a CuInP2S6-type monolayer of CuBiP2Se6, in a form that is antipolar, with alternate rows of cells reversed, on the polar form's lattice; DFT-LDA (remark: not checked against measurements); energy relative to the polar form: -78.3 meV per 10-atom cell